Crystal; Space group; Case; Method; Remark; Result
HfZrO4; Pc; vacancy of O next to a vacancy of Zr, on the O site with 1 Hf + 2 Zr neighbours at a mean 2.11 Å, net spin 0 μB at charge -2 and 1 μB at charge -3; r2SCAN; "the host also self-traps holes; such barriers missed their lab check, and real ones can be far lower"; classical hole capture barrier at charge -3 from the configuration coordinate diagram 2.39 eV
a 5-atom Re cluster on Mo(110); -; lowest heaped or upright form; r2SCAN+rVV10; -; "shortest Re-Re bond length in the cluster 2.46 angstrom; minimum distance to surface Mo atoms 2.50 angstrom; cluster charge by Bader (QTAIM) partitioning -1.07 e; net Hirshfeld spin moment of the cluster 0.0 Bohr magnetons; cluster–support adhesion energy, E_adh (gas-phase cluster fixed in the adsorbed geometry as reference, positive for binding) 17.71 eV"
amorphous In-Ga-Zn oxide (In:Ga:Zn = 5:1:6); -; O atom (bonded to 3 In at 2.06 to 2.12 Å), defect-free, quenched sample 7; HSE06 on r2SCAN geometries; "such values missed their lab check; a learned potential made the glass"; ¹⁷O QCC (C_Q) 5.41 MHz
wurtzite beryllium oxide; -; Cu_i, in the lowest form on its migration path; PBEsol; "a rival form or path lies close; not checked against measurements"; relaxation volume of the defect with charge 0 18.3 Å3
non-crystalline In–Ga–Zn oxide with [In]:[Ga]:[Zn] = 3:1:1; -; "O atom (bonded to 3 Ga; 3.00 Å from the defect) at interstitial H (charge -1; as H on metal; nearest metals In at 1.8 Å, In at 2.3 Å, In at 2.7 Å, In at 3.0 Å and Ga at 3.2 Å)"; r2SCAN; "such values missed their lab check; a learned potential made the glass; usually not the lowest form at this charge"; "¹⁷O QCC (C_Q) 5.20 MHz; η (EFG) 0.12"
intact O2 molecule in the interstitial space of amorphous In–Ga–Zn oxide (In/Ga/Zn = 2/1/2); -; -; HSE06 (relaxed in HSE06); "a learned potential made the glass; not checked against measurements, and a related check on crystals missed"; site-to-site σ of the effective U beside voids 0.40 eV
amorphous Ga2O3 (a-Ga2O3); -; "O atom (neighbours Ga at 1.91 Å (which has 5 O), Ga at 1.96 Å (5 O), Ga at 1.99 Å (5 O); 2.78 Å from the defect) at interstitial H (charge -1; as H on metal; nearest metals Ga at 1.5 Å, Ga at 2.5 Å, Ga at 2.8 Å, Ga at 3.0 Å and Ga at 3.2 Å)"; r2SCAN; "not checked against measurements; a learned potential made the glass; usually not the lowest form at this charge; includes a lasting rearrangement of the glass; without the cell's charged background, about 0.2 eV higher per unit of positive charge; with the core hole its sign may differ"; "initial-state O 1s binding energy relative to the average for oxygen in the defect-free film -0.73 eV; defect-induced initial-state shift in the O 1s binding energy of the same atom -0.89 eV"
reaction Sc(Me-amd)3* → Sc(CH3NC(CH3)NCH2)(Me-amd)2* + H* on Al/Sc-terminated Al3Sc(111) precovered with 10.3 Sc per nm²; -; 2.03 nm² cell, Me-amd: N,N'-dimethylacetamidinate; optB88-vdW//rev-vdW-DF2; "the same calculation in rev-vdW-DF2 missed its lab check on clean surfaces' barriers; the barrier may be too high, as the path starts above the reactants' lowest state; the surface itself rearranges"; transition-state energy referenced to the vapor-phase reactant -6.63 eV
monoclinic zirconia; -; Ga_Zr, charge 0, spin 1/2, about C1 symmetry, nucleus: O with 1 Ga at 1.91 Å and 2 Zr at 2.03 to 2.15 Å, 2.74 Å from the atom with the most spin; HSE06; a lower, rearranged state exists; "a_iso(¹⁷O) -3.51 MHz; ¹⁷O anisotropic HFCC A_aniso (A∥ = A_iso + 2A_aniso) -3.57 MHz; eQV_zz/h at the ¹⁷O nucleus -2.34 MHz; quadrupole asymmetry parameter 0.21; net unpaired spin inside the atomic Voronoi polyhedron 0.018 electrons; s contribution to the site's PAW-sphere spin magnetisation 0.001 electrons"
GaAlSb2; P-4m2; Ge on Al's site, an ordered alloy, in the growth that favours it most, with chemical potentials relative to the elements of 0 eV for Ge and -0.48 eV for Al; r2SCAN+rVV10 with HSE06 band edges + a hydrogenic model with r2SCAN's band mass; "not converged with the cell's size; not checked against measurements"; defect formation energy at the valence band maximum (q = 0) 1.02 eV
reaction HBr* → Br* + H* on Si-terminated HfSi(210) (axes b < c < a); -; -; r2SCAN+rVV10//rev-vdW-DF2; not checked against measurements; surface reaction energy ΔE, each adsorbate in its own cell -1.53 eV
rhombohedral bismuth selenide; -; Sc_Bi; r2SCAN+rVV10; -; "nearest-neighbour Sc–Se distance, charge state 0 2.73 angstrom; Sc displacement from the ideal lattice site, charge state 0 0.20 angstrom"
ordered Ga0.25Al0.75P; P-43m; Zn_i, an ordered alloy; r2SCAN with HSE06 band edges; "a further charge may be stable; a lower state may be missing"; highest stable defect charge state 2 e
HCOOH* dissociation into HCO* and OH* on Ru(10-15) with 5.9 preadsorbed C2H5 per nm²; -; 1.35 nm² cell; harmonic transition-state theory on rev-vdW-DF2; "this method missed its lab check on clean surfaces' barriers; the layer rearranges into a higher form than its reference, and a lower one may exist; the layer has a lower arrangement that the search missed; the barrier may be too high, as the path starts above the reactants' lowest state; the search may have missed a lower arrangement of the layer"; "log10 of the forward rate constant in s⁻¹ at 200 °C 4.8; log10 of the forward rate constant in s⁻¹ at 300 °C 6.0; log10 of the forward rate constant in s⁻¹ at 400 °C 6.9"
Rh(CH2CHCH2)(CO)2* + H* → Rh(CO)2* + CH3CHCH2* on Rh(211) predosed to 11.2 H per nm²; -; 1.07 nm² cell; r2SCAN+rVV10//rev-vdW-DF2; "the same calculation in rev-vdW-DF2 missed its lab check on clean surfaces' barriers; the layer rearranges into a higher form than its reference, and a lower one may exist; the barrier may be too low, as DFT didn't follow the whole path; DFT didn't follow the whole path; the slab's lower magnetic state isn't used"; activation energy relative to the separately adsorbed reactants 0.97 eV
amorphous In-Zn oxide (In:Zn = 2:1); -; "O atom (neighbours Zn at 1.95 Å (which has 4 O), Zn at 1.99 Å (4 O), In at 2.14 Å (5 O), In at 2.52 Å (6 O); 3.9 Å from the defect) at an O vacancy (charge +2; the missing O was bonded to 4 In; nearest metals In at 2.3 Å, In at 2.4 Å, In at 2.5 Å, In at 2.8 Å and Zn at 3.4 Å), 1 eV broadening, energy scale calibrated to ZnO's measured peak"; r2SCAN with a full core hole; "not checked against measurements; a learned potential made the glass"; "σ_peak (O K-edge absorption, 1st of 3 peaks) 1.00 Mb; O K-edge XAS intensity at the top of peak 2 of 3 (as a cross section) 0.73 Mb; O K-edge XANES intensity at the top of peak 3 of 3 (as a cross section) 0.42 Mb"
amorphous Al2O3 on β-Ga2O3(-201); -; "Al atom (bonded to 4 O at 1.78 to 1.86 Å; 1.7 Å from the defect's centre; 3.0 Å into the amorphous Al2O3 from the interface) at an O vacancy (charge +2; 1.9 Å into the amorphous Al2O3 from the interface) in a stack"; HSE06 ΔSCF; "atoms' shifts narrowly missed their lab check; one small model of the interface; the glass has partly ordered; the frozen core made Al's shifts 12% off in test molecules"; Al 2p CLS vs. the same atom with the defect absent 1.07 eV
gaseous V(SMe)4; -; name: tetrakis(methanethiolato)vanadium; binary-encounter-Bethe (BEB) theory on G0W0 levels//ωB97X-D3(BJ); not checked against measurements; "maximum total electron ionization cross section σ_max 33.7 Å²; electron energy at the peak of the ionisation cross section 66 eV"
(110)-oriented tungsten with 3.5 × 10¹⁴ hydrogen atoms/cm² added to its bare surface; -; recoil ejection of WH from the surface, kick along the outward normal to the group WH as a whole with ligands that it shared with its neighbours, which has 10 W-W and 2 H-W bonds to the surface and whose W lies 1.06 Å below the highest atom, 0.85 nm² cell at 0 K, one trajectory after a recoil of 10.88 eV; r2SCAN molecular dynamics; -; "polar emission angle as the W comes clear of the surface 21 deg; E_kin,∥(W) on clearing the surface 0.05 eV; slab kinetic energy at the moment of W escape 0.42 eV; largest slab-atom displacement at the moment the ejected W comes clear 0.36 angstrom"
the reaction CH3C(CH)OH* → CH3C(CH)O* + H* on Al/Cu-terminated η2-CuAl(001) (axes b < c < a); -; -; r2SCAN+rVV10//rev-vdW-DF2; the same calculation in rev-vdW-DF2 missed its lab check; intrinsic activation energy of the surface step, from the adsorbed reactant 0.55 eV
amorphous In-Ga-Zn oxide (In:Ga:Zn = 1:4:1); -; "Zn atom (bonded to 4 O; 2.30 Å from the defect) at an O vacancy (charge +2; the missing O was bonded to 1 In, 1 Ga and 1 Zn; nearest metals Ga at 2.0 Å, Zn at 2.3 Å, In at 2.8 Å, Ga at 3.1 Å and Zn at 3.1 Å)"; r2SCAN; "not checked against measurements; a learned potential made the glass; includes a lasting rearrangement of the glass; without the cell's charged background, about 0.2 eV higher per unit of positive charge; with the core hole its sign may differ"; "initial-state Zn 1s binding energy relative to the average for zinc in the defect-free film 0.34 eV; defect-induced initial-state shift in the Zn 1s binding energy of the same atom -0.16 eV"
aluminum nitride (AlN); -; (Be_Al–Ti_Al) defect complex, charge -1, spin 1/2, about Cs symmetry, nucleus: N with 1 Be at 1.83 Å, 2 Al at 1.85 Å and 1 Ti at 1.91 Å, 1.91 Å from the atom with the most spin; PBEsol on HSE06 geometries; -; "a_iso(¹⁴N) -2.70 MHz; dipolar hyperfine coupling T of ¹⁴N (A∥ = A_iso + 2T) 0.27 MHz; e²Qq/h (¹⁴N) -1.04 MHz; net unpaired spin inside the atomic Voronoi polyhedron -0.011 electrons"
Ti-O cleavage reaction in the wet etch of Ti silicate by aqueous HF2⁻ (model cluster TiF3-OSi(OH)3); -; 3 further explicit waters, etchant at 1 mol/L, a path on which the metal first binds the new group; ωB97M-V/SMD//B3LYP-D4; "this method missed its lab check; the metal has fewer neighbors than in many solids, so may react far more easily than its film; the metal may hold too few waters; ωB97M-V's barriers on metals are below measured ones; forms with a further bridge, which can be much lower, were left out"; "overall free-energy barrier ΔG‡ (25 °C, largest climb from the reactants or any earlier minimum) 36.0 kJ mol⁻¹; log10 k (Eyring, per bond, k in s⁻¹, 25 °C, 1 M etchant) 6.5"
clean monoclinic HfO2(001) slab; -; "C atom (in C5HF6O2; bonded to O and 2 C, and to O of the surface) of reacted hexafluoroacetylacetone (enol) (split into C5HF6O2 (on Hf and O) and H (on O)), coverage 0.95 per nm²"; r2SCAN on r2SCAN+rVV10 geometries; "the surface is metastable, as it has a lower form; other products may be lower"; "ground-state Bader charge of C 1.21 e; q_Bader(C) with the core hole (hole charge included) 0.08 e; extra electrons in the adsorbate's Bader volumes with the core hole relative to the ground state (overestimate of charge transfer) 0.71"